tungsten disilicide (space group I4/mmm), interstitial S (Sᵢ) diffusion, direction of maximum diffusivity, lying in (001), in 1 bar H₂S + 1 bar H₂, extrapolated from the dilute limit ignoring compound formation by r²SCAN+rVV10 + harmonic transition-state theory on rescaled r²SCAN geometries and vibrations (remark: not checked against measurements) -> log10 of the permeability in atoms/(m s) (100 °C) -92.4, log10 of the permeability in atoms/(m s) (400 °C) -42.5, log10 of the permeability in atoms/(m s) (800 °C) -19.3
scandium trialuminide (space group Pm-3m), interstitial Br (Brᵢ) diffusion, ground state Br on an Al site with the Al atom pushed out, 1 bar each of HBr and H₂, dilute limit, no compound formation by r²SCAN+rVV10 + harmonic transition-state theory on rescaled r²SCAN geometries and vibrations (remark: not checked against measurements; the small cell strains the saddle, raising its energy) -> log10 of the permeability in atoms/(m s) (100 °C) -66.3, log10 of the permeability in atoms/(m s) (400 °C) -29.2, log10 of the permeability in atoms/(m s) (800 °C) -11.9
molybdenum disilicide (space group I4/mmm), interstitial Cl (Clᵢ) diffusion, kick-out of Si by Cl, fastest direction within the (001) plane, 1 bar each of HCl and H₂, dilute limit, no compound formation by PBEsol + harmonic transition-state theory on rescaled r²SCAN geometries and vibrations (remark: not checked against measurements; one saddle of the network is mostly a move of host atoms, with an assumed prefactor) -> log10 of the permeability in atoms/(m s) (100 °C) -117.7, log10 of the permeability in atoms/(m s) (400 °C) -57.4, log10 of the permeability in atoms/(m s) (800 °C) -29.4
titanium trialuminide (space group I4/mmm), interstitial He (Heᵢ) diffusion, highest value over in-plane directions of (001), 1 bar of He, hypothetical dilute solution without any compound forming by r²SCAN+rVV10 + harmonic transition-state theory on rescaled r²SCAN geometries and vibrations (remark: not checked against measurements) -> log10 of the permeability in atoms/(m s) (100 °C) -40.4, log10 of the permeability in atoms/(m s) (400 °C) -14.7, log10 of the permeability in atoms/(m s) (800 °C) -2.8
IrSi (space group Pnma), Br migration by the interstitial mechanism, at rest Br takes a site of Si and pushes that atom out, in the fastest direction, along [010], under 1 bar each of HBr and H2, as if the solution stayed dilute and no compound formed by r²SCAN+rVV10 + harmonic transition-state theory on rescaled r²SCAN geometries and vibrations (remark: not checked against measurements; the lowest interstitial has a host atom off its site, which may take a high barrier to reach; the small cell strains the interstitial, raising its energy; the small cell strains the saddle, raising its energy) -> log10 of the permeability in atoms/(m s) (100 °C) -89.0, log10 of the permeability in atoms/(m s) (400 °C) -41.8, log10 of the permeability in atoms/(m s) (800 °C) -19.8
vanadium aluminum carbide (space group P6₃/mmc), interstitial Cl (Clᵢ) diffusion, along the fastest axis, which lies in the (001) plane, Cl₂ pressure of 1 bar, dilute-solution approximation, ignoring compound phases by r²SCAN+rVV10 + harmonic transition-state theory on rescaled r²SCAN geometries and vibrations (remark: not checked against measurements; one saddle of the network is mostly a move of host atoms, with an assumed prefactor) -> log10 of the permeability in atoms/(m s) (100 °C) -50.3, log10 of the permeability in atoms/(m s) (400 °C) -20.2, log10 of the permeability in atoms/(m s) (800 °C) -6.1
vanadium carbide (space group Fm-3m), interstitial F (Fᵢ) diffusion, ground state F on a C site with the C atom pushed out, 1 bar each of HF and H₂, dilute limit, no compound formation by RPBE + harmonic transition-state theory on rescaled r²SCAN geometries and vibrations (remark: not checked against measurements; run without spin, though r2SCAN would give the crystal moments; the small cell strains the saddle, raising its energy; a lower path may have been missed) -> log10 of the permeability in atoms/(m s) (100 °C) -67.5, log10 of the permeability in atoms/(m s) (400 °C) -28.9, log10 of the permeability in atoms/(m s) (800 °C) -11.0
TiSi2 (space group Cmcm), He migration by the interstitial mechanism, in the fastest direction, along [001], under 1 bar of He, as if the solution stayed dilute and no compound formed by RPBE + harmonic transition-state theory on rescaled r²SCAN geometries and vibrations (remark: not checked against measurements; the barrier within one plane is at rougher settings; reaching this path from the most stable site may cost more) -> log10 of the permeability in atoms/(m s) (100 °C) -50.3, log10 of the permeability in atoms/(m s) (400 °C) -20.9, log10 of the permeability in atoms/(m s) (800 °C) -7.3
rhenium (space group P6₃/mmc), interstitial N (Nᵢ) diffusion, fastest direction: [001], at 1 bar NH₃ and 1 bar H₂, dilute limit, compound formation neglected by RPBE + harmonic transition-state theory on rescaled r²SCAN geometries and vibrations (remark: the same calculation in r2SCAN missed its lab check on diffusivities) -> log10 of the permeability in atoms/(m s) (100 °C) -16.7, log10 of the permeability in atoms/(m s) (400 °C) 1.7, log10 of the permeability in atoms/(m s) (800 °C) 10.5
tungsten (space group Pm-3n), I(i) migration, exposed to I2 at 1 bar, extrapolated from infinite dilution, ignoring compound formation by RPBE + harmonic transition-state theory on rescaled r²SCAN geometries and vibrations (remark: not checked against measurements; the small cell strains the interstitial, raising its energy; the small cell strains the saddle, raising its energy) -> log10 of the permeability in atoms/(m s) (100 °C) -151.5, log10 of the permeability in atoms/(m s) (400 °C) -76.5, log10 of the permeability in atoms/(m s) (800 °C) -41.6
dititanium nitride (space group P4₂/mnm), interstitial Br (Brᵢ) diffusion, along [001], where transport is fastest, 1 bar Br₂ atmosphere, treated as an ideal dilute solution without compound formation by RPBE + harmonic transition-state theory on rescaled r²SCAN geometries and vibrations (remark: not checked against measurements; the small cell strains the saddle, raising its energy; one saddle of the network is mostly a move of host atoms, with an assumed prefactor; rough, as the barrier is comparable to kT) -> log10 of the permeability in atoms/(m s) (100 °C) -42.7, log10 of the permeability in atoms/(m s) (400 °C) -16.2, log10 of the permeability in atoms/(m s) (800 °C) -3.9
zirconium (space group P6₃/mmc), interstitial F (Fᵢ) diffusion, fastest diffusion direction, nearly isotropic, p(F₂) = 1 bar, assuming a dilute solution and no compound formation by PBEsol + harmonic transition-state theory on rescaled r²SCAN geometries and vibrations (remark: not checked against measurements; beyond the dilute limit, so only a formal value) -> log10 of the permeability in atoms/(m s) (100 °C) 52.3, log10 of the permeability in atoms/(m s) (400 °C) 37.1, log10 of the permeability in atoms/(m s) (800 °C) 30.1
zirconium nitride (space group Fm-3m), interstitial O (Oᵢ) diffusion, H₂O/H₂ atmosphere at 1 bar per gas, treated as a dilute solid solution with no compound precipitation by r²SCAN + harmonic transition-state theory (remark: not checked against measurements) -> log10 of the permeability in atoms/(m s) (100 °C) -31.4, log10 of the permeability in atoms/(m s) (400 °C) -8.2, log10 of the permeability in atoms/(m s) (800 °C) 2.7
trinickel aluminide (space group Pm-3m), interstitial Cl (Clᵢ) diffusion, P_Cl₂ = 1 bar, hypothetical dilute solution with compound formation suppressed by r²SCAN + harmonic transition-state theory (remark: not checked against measurements; run without spin, though r2SCAN would give the crystal moments; the small cell strains the interstitial, raising its energy; the small cell strains the saddle, raising its energy) -> log10 of the permeability in atoms/(m s) (100 °C) -53.7, log10 of the permeability in atoms/(m s) (400 °C) -21.7, log10 of the permeability in atoms/(m s) (800 °C) -6.9
NbC (space group Fm-3m), O migration by the interstitial mechanism, at rest O takes a site of C and pushes that atom out, under 1 bar of O2, as if the solution stayed dilute and no compound formed by r²SCAN + harmonic transition-state theory (remark: not checked against measurements; the defect's cell may have distorted, which slightly raises its energy; reaching this path from the most stable site may cost more) -> log10 of the permeability in atoms/(m s) (100 °C) -19.2, log10 of the permeability in atoms/(m s) (400 °C) -2.7, log10 of the permeability in atoms/(m s) (800 °C) 5.0
MoP (space group P-6m2), C migration by the interstitial mechanism, in the fastest direction, within the (001) plane, under 1 bar each of CH4 and H2, as if the solution stayed dilute and no compound formed by PBEsol + harmonic transition-state theory on rescaled r²SCAN geometries and vibrations (remark: not checked against measurements) -> log10 of the permeability in atoms/(m s) (100 °C) -53.2, log10 of the permeability in atoms/(m s) (400 °C) -17.2, log10 of the permeability in atoms/(m s) (800 °C) -0.3
silver (space group Fm-3m), interstitial Cl (Clᵢ) diffusion, HCl/H₂ atmosphere at 1 bar per gas, treated as a dilute solid solution with no compound precipitation by r²SCAN+rVV10 + harmonic transition-state theory on rescaled r²SCAN geometries and vibrations (remark: not checked against measurements) -> log10 of the permeability in atoms/(m s) (100 °C) -27.3, log10 of the permeability in atoms/(m s) (400 °C) -7.3, log10 of the permeability in atoms/(m s) (800 °C) 2.0
W2C (space group P-31m), F migration by the interstitial mechanism, in the fastest direction, within the (001) plane, under 1 bar each of HF and H2, as if the solution stayed dilute and no compound formed by r²SCAN+rVV10 + harmonic transition-state theory on rescaled r²SCAN geometries and vibrations (remark: not checked against measurements; reaching this path from the most stable site may cost more) -> log10 of the permeability in atoms/(m s) (100 °C) -35.6, log10 of the permeability in atoms/(m s) (400 °C) -11.9, log10 of the permeability in atoms/(m s) (800 °C) -0.8
Mo3Si (space group Pm-3n), Cl migration by the interstitial mechanism, under 1 bar each of HCl and H2, as if the solution stayed dilute and no compound formed by r²SCAN + harmonic transition-state theory (remark: not checked against measurements; one hop wasn't confirmed by a DFT saddle, so a barrier may be higher) -> log10 of the permeability in atoms/(m s) (100 °C) -103.4, log10 of the permeability in atoms/(m s) (400 °C) -49.8, log10 of the permeability in atoms/(m s) (800 °C) -24.9
V2N (space group P-31m), B migration by the interstitial mechanism, in the fastest direction, within the (001) plane, under 1 bar each of B2H6 and H2, as if the solution stayed dilute and no compound formed by r²SCAN + harmonic transition-state theory (remark: not checked against measurements; the lowest interstitial has a host atom off its site, which may take a high barrier to reach; in the undisturbed crystal it would dissolve less, bind to vacancies more strongly and perhaps move faster; one saddle of the network is mostly a move of host atoms, with an assumed prefactor; beyond the dilute limit, so only a formal value) -> log10 of the permeability in atoms/(m s) (400 °C) 5.1, log10 of the permeability in atoms/(m s) (800 °C) 13.5
platinum dialuminide (space group Fm-3m), interstitial Cl (Clᵢ) diffusion, ground state Cl on a Pt site with the Pt atom pushed out, 1 bar each of HCl and H₂, dilute limit, no compound formation by PBEsol + harmonic transition-state theory on rescaled r²SCAN geometries and vibrations (remark: not checked against measurements; the lowest interstitial has a host atom off its site, which may take a high barrier to reach; in the undisturbed crystal it would dissolve less, bind to vacancies much more strongly and perhaps move faster; an unconverged hop may be higher; reaching this path from the most stable site may cost more) -> log10 of the permeability in atoms/(m s) (100 °C) -27.8, log10 of the permeability in atoms/(m s) (400 °C) -7.4, log10 of the permeability in atoms/(m s) (800 °C) 2.1
platinum (space group Fm-3m), interstitial Br (Brᵢ) diffusion, HBr/H₂ atmosphere at 1 bar per gas, treated as a dilute solid solution with no compound precipitation by RPBE + harmonic transition-state theory on rescaled r²SCAN geometries and vibrations (remark: not checked against measurements; run without spin, though r2SCAN would give the crystal moments; the small cell strains the interstitial, raising its energy; the small cell strains the saddle, raising its energy) -> log10 of the permeability in atoms/(m s) (100 °C) -84.6, log10 of the permeability in atoms/(m s) (400 °C) -39.3, log10 of the permeability in atoms/(m s) (800 °C) -18.3
ruthenium dioxide (space group P4₂/mnm), interstitial S (Sᵢ) diffusion, fastest diffusion direction, nearly isotropic, p(S₂) = 1 bar, assuming a dilute solution and no compound formation by PBEsol + harmonic transition-state theory on rescaled r²SCAN geometries and vibrations (remark: not checked against measurements; run without spin, though r2SCAN would give the crystal moments; a lower path may have been missed) -> log10 of the permeability in atoms/(m s) (100 °C) -38.5, log10 of the permeability in atoms/(m s) (400 °C) -13.7, log10 of the permeability in atoms/(m s) (800 °C) -2.2
molybdenum mononitride (space group Pnma), interstitial O (Oᵢ) diffusion, O on the N site with that atom kicked out in the ground state, along the fastest diffusion direction, [010], at 1 bar O₂, assuming a dilute solution and no compound formation by r²SCAN + harmonic transition-state theory (remark: not checked against measurements; the defect's cell may have distorted, which slightly raises its energy; the lowest interstitial has a host atom off its site, which may take a high barrier to reach; in the undisturbed crystal it would dissolve less, bind to vacancies much more strongly and perhaps move faster; the small cell strains the saddle, raising its energy; one saddle of the network is mostly a move of host atoms, with an assumed prefactor; one hop wasn't confirmed by a DFT saddle, so a barrier may be higher; a lower path may have been missed; reaching this path from the most stable site may cost more) -> log10 of the permeability in atoms/(m s) (100 °C) -29.2, log10 of the permeability in atoms/(m s) (400 °C) -8.4, log10 of the permeability in atoms/(m s) (800 °C) 1.3
RhSi (space group Pnma), I migration by the interstitial mechanism, at rest I takes a site of Si and pushes that atom out, in the fastest direction, along [010], under 1 bar each of HI and H2, as if the solution stayed dilute and no compound formed by RPBE + harmonic transition-state theory on rescaled r²SCAN geometries and vibrations (remark: not checked against measurements; the lowest interstitial has a host atom off its site, which may take a high barrier to reach; the small cell strains the interstitial, raising its energy; the small cell strains the saddle, raising its energy; one saddle of the network is mostly a move of host atoms, with an assumed prefactor; a lower path may have been missed) -> log10 of the permeability in atoms/(m s) (100 °C) -100.0, log10 of the permeability in atoms/(m s) (400 °C) -47.9, log10 of the permeability in atoms/(m s) (800 °C) -23.7
Al (space group Fm-3m), Ar migration by the interstitial mechanism, at rest Ar takes a site of Al and pushes that atom out, under 1 bar of Ar, as if the solution stayed dilute and no compound formed by RPBE + harmonic transition-state theory on rescaled r²SCAN geometries and vibrations (remark: not checked against measurements; the small cell strains the interstitial, raising its energy; the small cell strains the saddle, raising its energy; reaching this path from the most stable site may cost more) -> log10 of the permeability in atoms/(m s) (100 °C) -97.2, log10 of the permeability in atoms/(m s) (400 °C) -46.6, log10 of the permeability in atoms/(m s) (800 °C) -23.1
TiAlN₂ (space group I4₁/amd), interstitial S (Sᵢ) diffusion, ground state S_N with the N atom pushed out, fast direction lying in (001), p(H₂S) = p(H₂) = 1 bar, infinite dilution, compound formation suppressed by r²SCAN+rVV10 + harmonic transition-state theory on rescaled r²SCAN geometries and vibrations (remark: not checked against measurements; the small cell strains the interstitial, raising its energy; the small cell strains the saddle, raising its energy; one saddle of the network is mostly a move of host atoms, with an assumed prefactor; a lower path may have been missed) -> log10 of the permeability in atoms/(m s) (100 °C) -114.3, log10 of the permeability in atoms/(m s) (400 °C) -54.8, log10 of the permeability in atoms/(m s) (800 °C) -27.0
tantalum (space group Im-3m), interstitial Br (Brᵢ) diffusion, HBr/H₂ atmosphere at 1 bar per gas, treated as a dilute solid solution with no compound precipitation by r²SCAN+rVV10 + harmonic transition-state theory on rescaled r²SCAN geometries and vibrations (remark: not checked against measurements) -> log10 of the permeability in atoms/(m s) (100 °C) -48.9, log10 of the permeability in atoms/(m s) (400 °C) -19.7, log10 of the permeability in atoms/(m s) (800 °C) -6.1
titanium monosilicide (space group Pnma), interstitial He (Heᵢ) diffusion, along the fastest direction [010], He pressure of 1 bar, assuming a dilute solution and no compound formation by r²SCAN + harmonic transition-state theory (remark: not checked against measurements) -> log10 of the permeability in atoms/(m s) (100 °C) -42.3, log10 of the permeability in atoms/(m s) (400 °C) -16.5, log10 of the permeability in atoms/(m s) (800 °C) -4.5